First-principles data

Task: estimate the HSE06 + spin-orbit coupling result for electrons in Na2AuSb [Cmcm].
Answer: peak relaxation-time-normalized power factor at 600 K with S at least 100 μV K⁻¹ in absolute value 18 ×10¹⁰ W/(m K² s) and peak relaxation-time-normalized power factor at 900 K with S at least 100 μV K⁻¹ in absolute value 39 ×10¹⁰ W/(m K² s)

Q: What does DFT-r2SCAN give for epsilon-NiIn [P6/mmm]?
A: The high-energy cut-off of the phonon spectrum is 32 meV.

Q: What does r2SCAN+rVV10 give for tetragonal CdIn₄Br₆ [No. 128]?
A: The ΔHf is -0.82 eV/atom.

Task: estimate the r2SCAN+U result for Ba3Mo2O8 [C2].
Answer: phonon contribution to the Helmholtz free energy (T = 50 K) 52 meV per atom, phonon contribution to the Helmholtz free energy (T = 100 K) 49 meV per atom, phonon contribution to the Helmholtz free energy (T = 200 K) 32 meV per atom, phonon contribution to the Helmholtz free energy (T = 298 K) 6 meV per atom, phonon contribution to the Helmholtz free energy (T = 600 K) -112 meV per atom and phonon contribution to the Helmholtz free energy (T = 1000 K) -324 meV per atom

Task: estimate the r2SCAN+rVV10 and r2SCAN result for tetragonal MgInAlSe₄ [No. 82].
Answer: conduction-band Fröhlich electron–phonon coupling constant 0.674, Eb (electron polaron) 21 meV, electron polaron effective mass 0.26 m_e and average longitudinal optical (LO) phonon energy 31 meV

Q: What does r2SCAN+rVV10 give for orthorhombic TiNF [No. 59] (calculated at 300 K)?
A: The lattice contribution to the thermal conductivity parallel to a is 18 W/mK, the lattice thermal conductivity κl in the b direction is 11 W/mK and the κL along c is 2.7 W/mK.

Task: estimate the DFT-r2SCAN result for orthorhombic Gd₂ZrO₅ [No. 63].
Answer: average on-site harmonic force constant for gadolinium 260 N/m, average on-site harmonic force constant for zirconium 337 N/m and average on-site harmonic force constant for oxygen 175 N/m

Task: estimate the DFT-r2SCAN result for the XPS Mg 2p signal of monoclinic Mg₂CdSe₃ [No. 9] (reference: magnesium, in space group 194).
Answer: binding energy relative to the valence band maximum 49.23 eV, core-level ΔEb -0.27 eV, initial-state CLS -1.60 eV and core-hole screening contribution to the binding energy shift 1.34 eV